{"formula": "monoclinic HfO2", "case": "niobium–vacancy complex (Nb_Hf–v_O), oxygen site having 3 hafnium neighbours, mean distance 2.08 Å, excess of spin-up over spin-down worth 0 μB at charge +3 and 1 μB at charge +2", "xc": "r2SCAN meta-GGA", "remark": "the pair isn't bound at some charges", "configuration-coordinate difference ΔQ between the q = +3 and q = +2 equilibrium geometries [amu^½ Å]": 2.57, "largest single-atom relaxation between charge states +3 and +2 [Å]": 0.21}
{"formula": "beta-N4Si3", "case": "iron interstitial defect, total magnetic moment 2 μB for q = 0 and 3 μB for q = -1, metastable configuration at q = 0", "xc": "DD-r2SCAN", "remark": "a lower electronic state was found", "configuration-coordinate difference ΔQ between the q = 0 and q = -1 equilibrium geometries [amu^½ Å]": 4.38, "largest single-atom relaxation between charge states 0 and -1 [Å]": 0.48}
{"formula": "diamond cubic Si", "sg": "Fd-3m", "case": "vacancy of Si next to a vacancy of Si, net spin 1 μB at charge -1 and 0 μB at charge -2", "xc": "r2SCAN meta-GGA", "remark": "the spin is unsure; may be a broken-symmetry spin state", "configuration-coordinate difference ΔQ between the q = -1 and q = -2 equilibrium geometries [amu^½ Å]": 2.59, "largest single-atom relaxation between charge states -1 and -2 [Å]": 0.21}
{"formula": "4H-SiC", "sg": "P63mc", "case": "vacancy of C next to a vacancy of Si, on the hexagonal site of Si and the quasi-cubic site of C, net spin 1 μB at charge +1 and 2 μB at charge 0", "xc": "r2SCAN meta-GGA", "remark": "the spin is unsure; may be a broken-symmetry spin state", "configuration-coordinate difference ΔQ between the q = +1 and q = 0 equilibrium geometries [amu^½ Å]": 0.66, "largest single-atom relaxation between charge states +1 and 0 [Å]": 0.06}